Simulation summary

the gas-phase reaction Ru(acac)2(CO)2 → Ru(acac)(CO)2 + acac (acac: acetylacetonate) was studied in optB88-vdW//PBE0-D3(BJ) (remark: not checked against measurements), where its reaction enthalpy at 298 K equals 331.5 kJ/mol. Within PBE0-D3(BJ)//ωB97X-D3(BJ), the gas-phase reaction MoH2Cp2 + SiH3OH → MoH(OSiH3)Cp2 + H2 (second reactant: a molecular model of a lone silanol, in its smallest model; surface modeled: silica) (remark: not checked against measurements) is found to have an enthalpy of reaction at 298 K of 12.2 kJ/mol. An aluminum vacancy in zirconium trialuminide in No. 139 (Wyckoff site of multiplicity 4, site symmetry mmm., D0_23 structure) was studied in r2SCAN + dilute-defect thermodynamics (remark: this method missed its lab check on diffusion in compounds), where its apparent activation energy of defect formation at 300 °C in the perfectly stoichiometric compound equals 1.71 eV, its apparent activation energy of defect formation at 300 °C for a 0.2 at.% Al excess equals 2.24 eV and its apparent activation energy of defect formation at 300 °C for a 0.2 at.% Zr excess equals 1.30 eV. Within r2SCAN+rVV10, layered hexagonal (held flat) Al0.67Sc0.33N with Gd on 8.33% of the cation sites (stress-free, one quasi-random Al28Sc16Gd4N48 cell) is found to have a mean atomic charge of Al from Bader analysis of 2.50 e, a mean atomic charge of Sc from Bader analysis of 1.88 e, a mean atomic charge of Gd from Bader analysis of 1.84 e and a mean atomic charge of N from Bader analysis of -2.24 e. Within LAK on r2SCAN geometries, an O atom (bonded to 1 In and 2 Ga; 3.95 Å from the defect) at interstitial H (charge +1; as a hydroxyl; nearest metals Ga at 2.5 Å, In at 2.6 Å, In at 2.7 Å, In at 2.9 Å and Ga at 2.9 Å) in InGaZnO$_{4}$ in the amorphous state (remark: such values missed their lab check; a learned potential made the glass; includes a lasting rearrangement of the glass) is found to have a ¹⁷O QCC (C_Q) of 4.17 MHz. neutral loss of OH on electron ionization of gaseous AsH(OH) (products: AsH⁺ + OH + 2 e⁻) was studied in PBE0-D3(BJ)//ωB97X-D3(BJ) (remark: not checked against measurements), where its thermodynamic threshold energy at 0 K equals 12.84 eV. An O atom (neighbours In at 2.17 Å (which has 4 O), In at 2.20 Å (6 O), In at 2.21 Å (5 O), In at 2.42 Å (5 O); 2.63 Å from the defect) at an O vacancy (charge 0; the missing O was bonded to 3 In; nearest metals In at 1.8 Å, In at 2.2 Å, In at 2.3 Å, In at 2.8 Å and Ga at 3.8 Å) in amorphous In-Ga-O with In:Ga = 3:1 was studied in r2SCAN with half a core hole (remark: such values missed their lab check; a learned potential made the glass), where its oxygen K-edge absorption threshold shift ΔE relative to the same atom in the absence of the defect equals -0.63 eV and its O K-edge absorption centroid shift relative to the same atom without the defect equals -0.43 eV. the Ag-decorated Σ3(112)/[1$\bar{1}$0] STGB in fcc-Cu (occupying Cu lattice sites, 6.39 solutes per nm²) was studied in PBEsol + Landauer transport (remark: the same calculation in r2SCAN missed its lab check on pure metals' clean boundaries; the solute changed the boundary's structure; may not be converged), where its added area-specific resistance vs. the undoped boundary equals 0.054 fΩ m², its resistance-area product equals 0.158 fΩ m², its average probability of electron reflection equals 15.1 % and its Landauer conductance per unit area equals 0.9582 ×10¹⁵ S/m². An O atom (bonded to 2 In and 2 Ga; 3.89 Å from the defect) at interstitial H (charge -1; as a hydroxyl; nearest metals Ga at 2.3 Å, In at 2.6 Å, Ga at 2.7 Å, In at 3.0 Å and Ga at 3.5 Å) in amorphous In-Ga oxide (In:Ga = 2:1) was studied in r2SCAN (remark: such values missed their lab check; a learned potential made the glass; it may ionize in a larger cell; metals trap two of the electrons, and in HSE06 such forms are almost never as stable as charge +1; includes a lasting rearrangement of the glass), where its ¹⁷O QCC (C_Q) equals 4.23 MHz and its EFG tensor asymmetry equals 0.69. Within r2SCAN with a full core hole, an O atom (neighbours Zn at 1.87 Å (which has 4 O), Zn at 1.92 Å (4 O), In at 2.12 Å (5 O); 3.22 Å from the defect) at an O vacancy (charge +2; the missing O was bonded to 1 In, 1 Ga and 2 Zn; nearest metals Zn at 2.4 Å, Zn at 2.4 Å, Ga at 2.6 Å, Zn at 3.3 Å and Ga at 3.4 Å) in amorphous In-Ga-Zn-O (In:Ga:Zn = 1:1:2) (remark: such values missed their lab check; a learned potential made the glass; includes a lasting rearrangement of the glass) is found to have an oxygen K-edge absorption threshold shift ΔE relative to the same atom in the absence of the defect of -0.64 eV and an O K-edge absorption centroid shift relative to the same atom without the defect of -0.18 eV. An oxygen vacancy in hafnon (hafnium silicate) (spin-polarized, total moment 0 μB at charge state +2 and 1 μB at charge state +1) was studied in HSE06 + one-dimensional multiphonon theory (remark: one charge is never the lowest (negative U); one vibration describes it poorly; other routes probably dominate; depends on where the coupling is taken; such values missed their lab check badly, and real capture can be far faster), where its direct MPE electron capture cross section at 300 K (initial charge +2) equals 9.6e-20 cm², its direct MPE electron capture cross section at 150 K (initial charge +2) equals 1.3e-19 cm², its direct MPE electron capture cross section at 450 K (initial charge +2) equals 1.5e-19 cm², its direct multiphonon rate coefficient for electron capture at T = 300 K into the defect with initial charge q = +2 equals 4.5e-13 cm³/s, its activation energy of the electron capture cross-section near 300 K, charge state +2 equals 0.01 eV and its direct multiphonon hole capture cross-section at 300 K, charge state +1 equals 1.5e-23 cm². Within optB88-vdW//rev-vdW-DF2, the surface reaction SiH$_{2}$CH$_{3}$_ads → CH$_{3}$_ads + SiH$_{2}$_ads on NbSi$_{2}$(10$\bar{1}$2), Si termination (remark: the same calculation in rev-vdW-DF2 missed its lab check) is found to have an E$_{a}$ from the adsorbed reactant of 1.13 eV. Niobium at the carbon position in 3C-silicon carbide in No. 216 (defect charge +1, Nb in a relaxed off-site position, scattering by free carriers excluded, 1e20 defects per cm³) was studied in r2SCAN + T-matrix and Boltzmann transport (remark: this method missed its lab check on dopants that give free carriers; the defect's scattering is probably a little low; may not be converged in the phonon mesh), where its κ$_{L}$ reduction at 300 K equals 67 % and its excess thermal resistivity at 300 K equals 4.1 m K/kW. Within rev-vdW-DF2//r2SCAN+rVV10, the reaction In* + 3 F* + H2(g) → In vacancy + InHF2(g) + HF(g) at a top In atom (originally bonded to 6 F) on InF3(01-12) (1.17 nm² cell) (remark: r2SCAN+rVV10 missed its lab check on which materials etch) is found to have an overall energy of reaction per atom etched of 4.33 eV. Within rev-vdW-DF2 with HSE06 band edges, carbon in an interstitial position in B20 ruthenium monosilicide (using elemental reference phases for the atomic chemical potentials) (remark: an unsure finite-size correction; a lower state may be missing; not checked against measurements) is found to have an E$_{form}$ (E$_{F}$ at midgap) of 3.98 eV and an energetically most favorable charge state, Fermi level halfway between VBM and CBM of 0.00 e. Within HSE06, tungsten in an interstitial position in cubic boron arsenide is found to have a d$_{min}$(W–B), q = +2 of 2.09 Å, a d$_{min}$(W–B), q = +1 of 2.09 Å and a d$_{min}$(W–B), q = 0 of 2.07 Å. the zirconium–barium neutral-atom pair in isolation (lowest electronic state found, classical scattering, repulsive part of the potential, vs. center-of-mass energy) was studied in scalar-relativistic MP2 (remark: not checked against measurements; less sure, as one determinant describes the pair poorly), where its momentum-transfer cross section at 100 eV equals 5.80 Å², its momentum-transfer cross section at 300 eV equals 3.63 Å², its momentum-transfer cross section at 1000 eV equals 1.94 Å² and its momentum-transfer cross section at 3000 eV equals 1.04 Å². Within HSE06, a pair made of an oxygen vacancy and an oxygen vacancy in corundum (alumina) (charge -1, spin 1/2, about Ci symmetry, nucleus: O with 4 Al at 1.85 to 2.01 Å, 3.2 Å from the atom with the most spin, mean of 2 alike) is found to have a local p-channel spin population (PAW-sphere projection) of 0.014 electrons. tantalum molybdenum nitride (TaMoN) in No. 129 was studied in LAK (remark: not checked against measurements; the lattice has imaginary phonons at 295 K in one or more functionals), where its ballistic-limit conductance per cross-sectional area, current crossing the (001) plane equals 0.197 ×10¹⁵ S/m², its ballistic-limit conductance per cross-sectional area, current crossing the (100) plane equals 0.729 ×10¹⁵ S/m², its ballistic-limit conductance per cross-sectional area, current crossing the (110) plane equals 0.641 ×10¹⁵ S/m², its ballistic-limit conductance per cross-sectional area, current crossing the (101) plane equals 0.681 ×10¹⁵ S/m², its ballistic-limit conductance per cross-sectional area, current crossing the (111) plane equals 0.623 ×10¹⁵ S/m² and its orientation-averaged ballistic conductance per unit area equals 0.559 ×10¹⁵ S/m². the fcc Cu(111) / 1 atomic plane of rock-salt TiN(001) / fcc Cu(111) junction (films in order from the bottom, supercell of 5/3/5 surface cells, strained ≤ 2.3% to match, close-packed rows of each film at 14° then 14° to those of the film below, no misorientation between the two leads) was studied in PBEsol + Landauer transport (remark: the same calculation in r2SCAN missed its lab check on sharp joins of pure metals; an idealized interface), where its resistance-area product equals 0.840 fΩ m², its average probability of electron reflection equals 48.4 % and its Landauer conductance per unit area equals 0.5763 ×10¹⁵ S/m². Fe single atom + V_S(top) + V_S(bottom), nearest pair, in free-standing 1T-SnS$_{2}$ monolayer was studied in RPBE on r2SCAN+rVV10 geometries (remark: the same calculation in r2SCAN+rVV10 missed its lab check; a lower state that displaces an atom of the sheet isn't counted), where its E$_{b}$ at the lowest-energy site, relative to the free atom (positive = bound) equals 3.59 eV and its energy relative to an adatom on the pristine sheet at its deepest site equals -0.44 eV. gaseous TaF5(OH2)⁺ (doublet, rearranged, cation of: aquapentafluorotantalum) was studied in ωB97X-D3(BJ), where its shortest tantalum–fluorine distance equals 1.816 Å and its Ta–O interatomic distance equals 4.305 Å. Within LDA, P42/nmc-phase ZrO$_{2}$ with 6.25% Y and 6.25% Ga cation substitution, compensated by vacancies on 3.12% of the O sites (no applied stress, one SQS realization with cell contents Zr$_{28}$Y$_{2}$Ga$_{2}$O$_{62}$) (remark: the same calculation in r2SCAN+rVV10 missed its lab check) is found to have a mean static dielectric constant at fixed strain of 30.2, a smallest principal value of ε$_{r}$^S (static) of 26.5, an intermediate principal value of the clamped static dielectric tensor of 28.4 and a highest principal static relative permittivity at constant strain of 35.5. Within RPBE, a 3-atom Fe cluster on bare TiN(111), ending in Ti (lowest form found, unreacted with the surface) (remark: the same calculation in r2SCAN+rVV10 missed its lab check; the program warned about an electronic state; the slab's magnetism may be an artefact) is found to have an island binding energy per atom with respect to well-separated adatoms (> 0 if bound) of 0.24 eV, an E_(N−1) + E$_{1}$ − E$_{N}$ (adsorbed clusters and isolated adatom) of 0.47 eV, an E$_{f}$/atom, referenced to the bulk metal of 0.40 eV and a per-atom atomisation energy of the adsorbed cluster into gas-phase atoms, leaving the clean slab of 3.87 eV. An In atom (in Cl2In; bonded to 2 Cl, and to 3 Ir of the surface) of reacted InCl3 (split into Cl2In (on Ir) and Cl (on Ir)) on uncovered (111) face of iridium (0.98 nm⁻² coverage) was studied in RPBE ΔSCF on r2SCAN+rVV10 geometries (remark: not checked against measurements; other products may be lower), where its In 3d5/2 binding energy shift relative to In bonded to 3 Cl in gas-phase InCl$_{3}$, with the work function of the adsorbate-free surface added equals -3.76 eV. Sr-site-substituted SrTiO$_{3}$ in the perovskite structure (1 Ca per 8 f.u.) (unstressed P1 phase) was studied in r2SCAN+rVV10 (remark: not checked against measurements), where its ECN of Ca equals 10.4, its maximum displacement of calcium atoms from their ideal sites equals 0.09 Å, its average Ti–ligand bond length equals 1.950 Å, its smallest nearest-neighbor distance around Ti equals 1.905 Å, its ECN of Ti equals 5.9 and its maximum displacement of titanium atoms from their ideal sites equals 0.07 Å. D022 Al3Hf(112) with one adsorbed H atom per cell (surface cell area 116 Å²) was studied in r2SCAN, where its mean Al-H bond length between added atoms and substrate equals 1.84 Å and its mean Hf-H bond length between added atoms and substrate equals 1.95 Å. a free-standing Hf$_{0.5}$Zr$_{0.5}$O$_{2}$ slab (parent phase: monoclinic P21/c, orientation: ($\bar{1}$11), cation layers: 5) (1 HCl adsorbed on each side of the slab per 44 Å² cell, alternating Hf and Zr cation planes) was studied in one-shot HSE06 on r2SCAN+rVV10 orbitals and geometries (remark: this method missed its lab check; sensitive to the arrangement of H; the k-mesh can miss a band edge), where its IP (bulk VBM, average of both sides) equals 8.10 eV. Within r2SCAN+rVV10, a surface Zn atom (bonded to 3 O, and to N of the adsorbate; 0.1 Å above the adsorbate-free surface's top heavy atom; one of 3 alike) beside the adsorbed product of the step Hf(NMe2)3* → Hf(NMe2)2* + NMe2* (earlier: Hf(NMe2)4 dissociates at its bond to NMe2) on clean wurtzite ZnO(10$\bar{1}$0) (0.75 nm⁻² coverage) (remark: the product may have lower forms) is found to have a minimum Zn–O bond length of 1.95 Å, a distance from Zn to its farthest bonded O neighbor of 2.02 Å and a d(Zn–N_ads) of 2.05 Å. Within r2SCAN+rVV10, the band of the bend of OH bonded to Hf and Si (mixed with the bend of OH bonded to Si; motion of the slab's own bonds; the higher in wavenumber of 2 such; 2 modes per cell) at the reacting site before the step Hf-O-H* + ZrCl4 → Hf-O-ZrCl3* + HCl (earlier: HfCl4 binds at O-H and loses Cl as HCl, then H2O replaces the grafted group's Cl with OH, releasing HCl (three times)) on α-cristobalite SiO$_{2}$(101) surface with 4.9 single silanol groups per nm² (in-plane cell area of 1.6 nm²) (remark: not checked against measurements) is found to have an IR intensity per cell with the field normal to the surface of 16 km/mol. Within transition-state theory on rev-vdW-DF2//r2SCAN+rVV10, HfCl4 adsorbed on a full inhibitor layer of acetic acid (bound by AcOH → C2H3O2* + ½ H2; 7.6 per nm²) on bare Ru(0001) (1.57 nm² cell, gas at 10 Pa) (remark: not checked against measurements; with estimated vibrations) is found to have a log10 θ$_{eq}$ of the intact molecule at 250 °C, neglecting reactions of -10.5. Within r2SCAN-D4//ωB97X-D3(BJ), the gas-phase dissociative ionization e⁻ + InMe2(tBu) → InMe(tBu) + CH3⁺ + 2 e⁻ (remark: not checked against measurements) is found to have a thermodynamic threshold energy at 0 K of 12.47 eV.